Computed values

Calculations on tetragonal Ni3P(110) deposited on tetragonal ThOTe(001) with r²SCAN+rVV10 with HSE06 band edges (remark: this method failed a lab check: a barrier's change between two metals on one substrate) yield a barrier height Φ_Bn of -0.163 eV and a barrier height Φ_Bp of 0.705 eV.
With r²SCAN+rVV10 with HSE06 band edges, we obtain for the Y(0001)/PtTe2 monolayer junction (remark: the sheet didn't stay whole; this method failed a lab check: a barrier's change between two contacts, against spectra) a barrier height Φ_Bn of 0.928 eV and a barrier height Φ_Bp of -0.277 eV.
Calculations on hexagonal V2AlC(0001) deposited on TiO2(101) [I4_1/amd] with r²SCAN+rVV10 with HSE06 band edges (remark: this method failed a lab check: a barrier's change between two metals on one substrate) yield a barrier height Φ_Bn of 0.138 eV and a barrier height Φ_Bp of 3.45 eV.
With r²SCAN+rVV10 with HSE06 band edges, we obtain for the IrO2(110)/PdSe2 monolayer junction (remark: this method failed a lab check: a barrier's change between two contacts, against spectra) a barrier height Φ_Bn of 1.29 eV and a barrier height Φ_Bp of 0.954 eV.
With r²SCAN+rVV10 with HSE06 band edges, we obtain for Fm-3m YH2(111) on P63mc AlN(10-10) (remark: this method failed a lab check: a barrier's change between two metals on one substrate) a barrier height Φ_Bn of 1.77 eV and a barrier height Φ_Bp of 3.88 eV.
Calculations on β-W(100) deposited on hexagonal AlN(10-10) with r²SCAN+rVV10 with HSE06 band edges (remark: this method failed a lab check: a barrier's change between two metals on one substrate) yield a barrier height Φ_Bn of 2.51 eV and a barrier height Φ_Bp of 3.13 eV.
With r²SCAN+rVV10 with HSE06 band edges, we obtain for the ZrN(100)/phosphorene monolayer junction (remark: this method failed a lab check: a barrier's change between two contacts, against spectra) a barrier height Φ_Bn of 0.128 eV and a barrier height Φ_Bp of 1.39 eV.
Calculations on TaN on BeTe(001) with r²SCAN with HSE06 band edges (remark: this method failed a lab check: a barrier's change between two contacts on one III–V crystal; this method failed a lab check: a barrier's change between two nitrides or other such compounds on Si or Ge) yield a barrier height Φ_Bn of 2.14 eV and a barrier height Φ_Bp of 0.273 eV.
Calculations on CaF2(110) with a TiN(001) overlayer with r²SCAN+rVV10 with HSE06 band edges yield a barrier height Φ_Bn of 2.50 eV.
With r²SCAN+rVV10 with HSE06 band edges, we obtain for the Nb2CS2/Sb2Te3 monolayer junction (remark: this method failed a lab check: a barrier's change between two contacts, against spectra) a barrier height Φ_Bn of 0.543 eV and a barrier height Φ_Bp of 0.191 eV.
With r²SCAN+rVV10 with HSE06 band edges, we obtain for rutile RuO2(101) deposited on trirutile ZnSb2O6(101), coincidence cell 2 (remark: this method failed a lab check: a barrier's change between two metals on one substrate) a barrier height Φ_Bn of -0.0349 eV and a barrier height Φ_Bp of 2.85 eV.
Calculations on Pm-3m YbHg(100) on Pbcn Rh2O3(100) with r²SCAN+rVV10 with HSE06 band edges (remark: this method failed a lab check: a barrier's change between two metals on one substrate) yield a barrier height Φ_Bn of 1.06 eV and a barrier height Φ_Bp of 1.50 eV.
With r²SCAN+rVV10 with HSE06 band edges, we obtain for tetragonal YSi2(001) deposited on cubic GaAs(100) (remark: this method failed a lab check: a barrier's change between two metals on one substrate) a barrier height Φ_Bn of 0.641 eV and a barrier height Φ_Bp of 0.665 eV.
Calculations on cubic HfRu(100) deposited on rock-salt LiH(100) with r²SCAN+rVV10 with HSE06 band edges (remark: this method failed a lab check: a barrier's change between two metals on one substrate) yield a barrier height Φ_Bn of 0.673 eV and a barrier height Φ_Bp of 3.29 eV.
With r²SCAN+rVV10 with HSE06 band edges, we obtain for Fm-3m Ag(111) on Fm-3m CaF2(111) (remark: this method failed a lab check: a barrier's change between two metals on one substrate) a barrier height Φ_Bn of 3.64 eV and a barrier height Φ_Bp of 5.85 eV.
Calculations on monolayer HfSe2 on Ga(010) with r²SCAN+rVV10 with HSE06 band edges (remark: this method failed a lab check: a barrier's change between two contacts, against spectra) yield a barrier height Φ_Bn of 0.219 eV and a barrier height Φ_Bp of 0.917 eV.
With r²SCAN+rVV10 with HSE06 band edges, we obtain for fcc Pt(110) deposited on scheelite CaWO4(101), coincidence cell 4 (remark: this method failed a lab check: a barrier's change between two metals on one substrate) a barrier height Φ_Bn of 2.39 eV and a barrier height Φ_Bp of 3.19 eV.
Calculations on tetragonal TiH2(101) deposited on orthorhombic MgGeN2(010), coincidence cell 3 with r²SCAN+rVV10 with HSE06 band edges (remark: this method failed a lab check: a barrier's change between two metals on one substrate) yield a barrier height Φ_Bn of 1.63 eV and a barrier height Φ_Bp of 2.53 eV.
Calculations on the Co(10-10)/antimonene monolayer junction with r²SCAN+rVV10 with HSE06 band edges (remark: the sheet didn't stay whole; this method failed a lab check: a barrier's change between two contacts, against spectra) yield a barrier height Φ_Bn of 1.00 eV and a barrier height Φ_Bp of 0.465 eV.
With r²SCAN+rVV10 with HSE06 band edges, we obtain for P63/mmc Ti2AlC(0001) on P-3m1 MgO2H2(0001), fit 2 (remark: this method failed a lab check: a barrier's change between two metals on one substrate) a barrier height Φ_Bn of 1.37 eV and a barrier height Φ_Bp of 5.17 eV.
With r²SCAN+rVV10 with HSE06 band edges, we obtain for L12 NbIr3(110) deposited on zinc-blende BeTe(110) (remark: this method failed a lab check: a barrier's change between two metals on one substrate) a barrier height Φ_Bn of 0.837 eV and a barrier height Φ_Bp of 1.55 eV.
Calculations on AlB2-type YbSi2(10-11) deposited on cubic ZnS(110) with r²SCAN+rVV10 with HSE06 band edges (remark: this method failed a lab check: a barrier's change between two metals on one substrate) yield a barrier height Φ_Bn of 1.58 eV and a barrier height Φ_Bp of 1.82 eV.
Calculations on cubic AcH2(111) deposited on trigonal MgBr2(0001) with r²SCAN+rVV10 with HSE06 band edges (remark: this method failed a lab check: a barrier's change between two metals on one substrate) yield a barrier height Φ_Bn of -0.128 eV and a barrier height Φ_Bp of 5.59 eV.
Calculations on orthorhombic Nb2B3(010) deposited on rhombohedral KLaO2(0001) with r²SCAN+rVV10 with HSE06 band edges (remark: this method failed a lab check: a barrier's change between two metals on one substrate) yield a barrier height Φ_Bn of 4.42 eV and a barrier height Φ_Bp of 0.706 eV.